DFT results

Formula & Symmetry & Theory & Result \\
\hline
hexagonal Hf$_3$Co$_2$IrSn$_3$ & #189 & r²SCAN & energy of formation -0.5 eV per atom \\
rhombohedral Na$_3$YCl$_6$ & #148 & HSE06 & calculated band gap 6.8 eV \\
Mg2(PO4)Cl & Pna21 & G0W0@r2SCAN & least direct gap by G0W0 from r2SCAN 8.84 eV; excess of the least direct gap over the band gap by G0W0 from r2SCAN 0.04 eV \\
cubic TaFeCo$_2$ & #225 & r²SCAN & net moment 1.6 μB per atom \\